[rev-vdW-DF2] Q³ α-cristobalite SiO2(101) surface (4.9 SiOH nm⁻²), band of the C-C stretch of CH bonded to two C and Ru (mixed with the bend of CH bonded to two C and Ru; the higher in wavenumber of 2 such; 2 modes per cell) at the reacting site before the step O-Ru(C5H5)* + HCOOH → O-Ru(O2CH)* + CpH (earlier: RuCp2 binds at O-H and loses Cp as CpH), in-plane cell area of 1.6 nm² (remark: such values missed their lab check in r2SCAN+rVV10): harmonic wavenumber (intensity-weighted mean) = 1341 cm-1